a ZnWO<sub>4</sub>(010) [P2/c]/Ba<sub>2</sub>ZnAs<sub>2</sub>(010) [Ibam] junction was studied in r²SCAN+rVV10 with HSE06 band edges, where its valence band offset E<sub>v</sub>(ZnWO<sub>4</sub>) − E<sub>v</sub>(Ba<sub>2</sub>ZnAs<sub>2</sub>) equals -3.27 eV and its conduction band offset E<sub>c</sub>(ZnWO<sub>4</sub>) − E<sub>c</sub>(Ba<sub>2</sub>ZnAs<sub>2</sub>) equals -0.0427 eV.

Within r²SCAN with HSE06 band edges, ZnSe(001) covered by Dy (remark: this method failed a lab check: a barrier's change between two contacts on one III–V crystal; this method failed a lab check: a barrier's change between two nitrides or other such compounds on Si or Ge; 4f levels left out) is found to have a Schottky barrier Φ<sub>n</sub> of 0.329 eV and a Schottky barrier Φ<sub>p</sub> of 1.96 eV.

Ni<sub>3</sub>RuSi<sub>2</sub> (#26) was studied in r2SCAN, where its magnetic moment equals 0.00 Bohr magnetons per atom.

the FeNi<sub>3</sub>(100) [Pm-3m]/BaHI(001) [P4/nmm] interface was studied in r²SCAN+rVV10 (remark: this method failed a lab check: work of separation), where its interface separation energy equals 0.799 J m-2.

Within r²SCAN+rVV10 with HSE06 band edges, the InOBr/SiH vdW heterojunction is found to have a conduction band offset E<sub>c</sub>(InOBr) − E<sub>c</sub>(SiH) of -1.66 eV.

an AgGaS<sub>2</sub>(110) [I-42d]/Ta<sub>3</sub>N<sub>5</sub>(001) [Cmcm] junction was studied in r²SCAN+rVV10 with HSE06 band edges, where its valence band offset E<sub>v</sub>(AgGaS<sub>2</sub>) − E<sub>v</sub>(Ta<sub>3</sub>N<sub>5</sub>) equals 0.268 eV and its conduction band offset E<sub>c</sub>(AgGaS<sub>2</sub>) − E<sub>c</sub>(Ta<sub>3</sub>N<sub>5</sub>) equals 0.304 eV.

Within r²SCAN+rVV10 with HSE06 band edges, SnO on GaSe is found to have a conduction band offset E<sub>c</sub>(SnO) − E<sub>c</sub>(GaSe) of 1.21 eV.

Within r²SCAN+rVV10 with HSE06 band edges, a Sr<sub>2</sub>GeSe<sub>4</sub>(100) [Ama2]/LiAlGe(110) [F-43m] junction, fit 2 is found to have a valence band offset E<sub>v</sub>(Sr<sub>2</sub>GeSe<sub>4</sub>) − E<sub>v</sub>(LiAlGe) of -2.53 eV and a conduction band offset E<sub>c</sub>(Sr<sub>2</sub>GeSe<sub>4</sub>) − E<sub>c</sub>(LiAlGe) of -0.219 eV.

Within r²SCAN+rVV10, the V<sub>2</sub>GaC(0001) [P6<sub>3</sub>/mmc]/As<sub>2</sub>Te<sub>3</sub>(100) [C2/m] interface is found to have a shortest film–substrate distance of 2.44 Å and an interfacial dipole of 0.544 eV.

Within HSE06+SOC, the interface of GaP with ZnS grown on GaP(110) is found to have a valence band offset E<sub>v</sub>(GaP) − E<sub>v</sub>(ZnS) of 1.06 eV, a theoretical band gap of GaP of 2.22 eV and a theoretical band gap of ZnS of 3.25 eV. As measured, the interface of ZnS with GaP has a valence band offset of 0.83 eV (GaP's edge is the higher).

Pm-3m ScAl3(110) on Fd-3m CoCr2O4(110), fit 2 was studied in r²SCAN+rVV10, where its shortest film–substrate distance equals 1.82 Å and its interfacial dipole equals -0.683 eV.

the Al(111) [Fm-3m]/CaSnO<sub>3</sub>(0001) [R-3] interface was studied in r²SCAN+rVV10 (remark: this method failed a lab check: work of separation), where its interface separation energy equals 0.492 J m-2.

the MoO<sub>2</sub>(100) [P4<sub>2</sub>/mnm]/Cu<sub>2</sub>MgSiS<sub>4</sub>(010) [Pmn2<sub>1</sub>] interface was studied in r²SCAN+rVV10 (remark: this method failed a lab check: work of separation), where its interface separation energy equals 0.438 J m-2.

the Mo<sub>2</sub>C(101) [Pbcn]/NaLuS<sub>2</sub>(0001) [R-3m] interface was studied in r²SCAN+rVV10 (remark: this method failed a lab check: work of separation), where its interface separation energy equals 1.11 J m-2.

the Au(111) [Fm-3m]/Al<sub>5</sub>C<sub>3</sub>N(0001) [P6<sub>3</sub>/mmc] contact was studied in r²SCAN+rVV10 with HSE06 band edges (remark: this method failed a lab check: a barrier's change between two metals on one substrate), where its Schottky barrier Φ<sub>n</sub> equals 1.39 eV and its Schottky barrier Φ<sub>p</sub> equals 0.915 eV.

Within r²SCAN+rVV10 with HSE06 band edges, the Ir(100) [Fm-3m]/Cu<sub>2</sub>ZnGeTe<sub>4</sub>(001) [I-4] contact (remark: this method failed a lab check: a barrier's change between two metals on one substrate) is found to have a Schottky barrier Φ<sub>n</sub> of 0.140 eV and a Schottky barrier Φ<sub>p</sub> of 0.249 eV.

Within r²SCAN+rVV10, the Pt(111) [Fm-3m]/4H SiC(11-20) interface (remark: this method failed a lab check: work of separation) is found to have an interface separation energy of 4.24 J m-2.

Within r²SCAN+rVV10, the TlAlF<sub>4</sub>(001) [P4/mmm]/BiVO<sub>4</sub>(010) [C2/c] interface is found to have an interface separation energy of 0.233 J m-2, a shortest film–substrate distance of 3.10 Å and an interfacial dipole of -0.317 eV.

Within r²SCAN+rVV10, the Pt<sub>3</sub>Si(10-1) [C2/m]/RbLaO<sub>2</sub>(10-14) [R-3m] interface (remark: this method failed a lab check: work of separation) is found to have an interface separation energy of 1.64 J m-2.

Within r²SCAN+rVV10, F-43m ZnS(110) on Cmc21 Cs2S3(010), fit 2 is found to have an interface separation energy of 0.528 J m-2, a shortest film–substrate distance of 2.32 Å and an interfacial dipole of 2.34 eV.

Within r²SCAN+rVV10 with HSE06 band edges, the Nb(110) [Im-3m]/NdCuS<sub>2</sub>(001) [P2<sub>1</sub>/c] contact (remark: this method failed a lab check: a barrier's change between two metals on one substrate; 4f levels left out) is found to have a Schottky barrier Φ<sub>n</sub> of 0.899 eV and a Schottky barrier Φ<sub>p</sub> of 1.17 eV.

the W(100) [Pm-3n]/LaNi<sub>2</sub>(100) [Fd-3m] interface was studied in r²SCAN+rVV10, where its interface separation energy equals 4.57 J m-2, its shortest film–substrate distance equals 2.46 Å and its ΔΦ (W relative to LaNi<sub>2</sub>) equals 1.54 eV.

the LaB<sub>6</sub>(111) [Pm-3m]/CoSi<sub>2</sub>(111) [Fm-3m] interface was studied in r²SCAN+rVV10, where its interface separation energy equals 2.05 J m-2, its shortest film–substrate distance equals 2.04 Å and its ΔΦ (LaB<sub>6</sub> relative to CoSi<sub>2</sub>) equals -1.28 eV.

Within r²SCAN+rVV10, the C(0001) [P6<sub>3</sub>/mmc]/MgV<sub>2</sub>O<sub>6</sub>(001) [C2/m] interface (remark: this method failed a lab check: work of separation) is found to have an interface separation energy of 0.290 J m-2.

the ScPt(110) [Pm-3m]/CdSnP<sub>2</sub>(110) [I-42d] interface was studied in r²SCAN+rVV10, where its shortest film–substrate distance equals 2.38 Å and its interfacial dipole equals -0.704 eV.

monolayer phosphorene on Ir(111) was studied in r²SCAN+rVV10 (remark: the sheet didn't stay whole), where its unrelaxed separation energy per unit area equals 3.51 J m-2, its interface distance d equals 2.02 Å, its contact work function equals 5.61 eV and its vacuum level with the sheet relative to that without it equals -1.26 eV.

Within r²SCAN+rVV10, the NiSi(111) [Pnma]/BaF<sub>2</sub>(111) [Fm-3m] interface is found to have a shortest film–substrate distance of 1.96 Å and an interfacial dipole of 1.03 eV.

a CaI<sub>2</sub>(0001) [P-3m1]/GaAs(111)B [F-43m] junction, fit 2 was studied in r²SCAN+rVV10 with HSE06 band edges, where its valence band offset E<sub>v</sub>(CaI<sub>2</sub>) − E<sub>v</sub>(GaAs) equals -2.87 eV and its conduction band offset E<sub>c</sub>(CaI<sub>2</sub>) − E<sub>c</sub>(GaAs) equals 0.104 eV.

a BaO(100) [Fm-3m]/InVO<sub>4</sub>(011) [Cmcm] junction was studied in r²SCAN+rVV10 with HSE06 band edges, where its valence band offset E<sub>v</sub>(BaO) − E<sub>v</sub>(InVO<sub>4</sub>) equals 3.10 eV and its conduction band offset E<sub>c</sub>(BaO) − E<sub>c</sub>(InVO<sub>4</sub>) equals 1.68 eV.

the Cu<sub>2</sub>MgSiSe<sub>4</sub>(110) [Pmn2<sub>1</sub>]/CaH<sub>2</sub>(100) [Pnma] interface was studied in r²SCAN+rVV10, where its interface separation energy equals 0.554 J m-2, its shortest film–substrate distance equals 1.58 Å and its interfacial dipole equals 0.419 eV.

the VAs<sub>2</sub> (40-1) surface (#12) was studied in r2SCAN, where its surface formation energy equals 1.23 J m-2.

the BeSe(110) [F-43m]/Ba<sub>3</sub>MgNb<sub>2</sub>O<sub>9</sub>(11-20) [P-3m1] interface was studied in r²SCAN+rVV10, where its interface separation energy equals 0.838 J m-2, its shortest film–substrate distance equals 1.51 Å and its interfacial dipole equals 1.34 eV.